Computed values

Compound  Symmetry  Case  Theory  Nearest-neighbor distance averaged over all atoms [Å]  Minimum first-shell distance around Ga [Å]  Maximum distance from Ga to its first-shell neighbors [Å]
LiAgCu4Ga2S8  Amm2  +2% biaxial strain in the (010) plane, other dimensions held  r²SCAN  2.308  2.282  2.329